First-principles data

crystal	space group	method	remark	result
O$_3$SiZn	No. 12	PBEsol	doubtful	orientationally averaged effective hole mass (harmonic average) 1.171 m_0
In$_6$SSe$_5$	No. 8	LDA	-	orientationally averaged effective hole mass (harmonic average) 0.114 m_0
MgZnIn4O8	F-43m	LDA	doubtful	orientationally averaged effective hole mass (harmonic average) 1.722 m_0
AsCo$_4$Sb$_3$Ti$_4$	No. 215	PBE	doubtful	orientationally averaged effective hole mass (harmonic average) 0.749 m_0
BrClF$_2$Rb$_4$	No. 83	PBE	doubtful	orientationally averaged effective hole mass (harmonic average) 1.324 m_0
AlInGa2S6	R3	PBEsol	-	orientationally averaged effective hole mass (harmonic average) 0.606 m_0; Hill-averaged shear modulus G$_H$ 34.66 GPa; isotropic Young's modulus in the Voigt–Reuss–Hill (VRH) scheme 92.66 GPa; highest Γ-point phonon frequency of the simulation cell 377.0 cm-1; energy relative to the composition-weighted average of InGaS$_3$ and AlGaS$_3$ in their R3c forms 1.581 meV/atom; polycrystalline Poisson's ratio ν (Hill average) 0.337
CaO$_6$Sn$_2$Sr	No. 121	PBEsol	doubtful	orientationally averaged effective hole mass (harmonic average) 1.534 m_0
Sn3ZnO4	Pmm2	LDA	-	orientationally averaged effective hole mass (harmonic average) 0.675 m_0; Hill-averaged shear modulus G$_H$ 21.86 GPa; isotropic Young's modulus in the Voigt–Reuss–Hill (VRH) scheme 54.63 GPa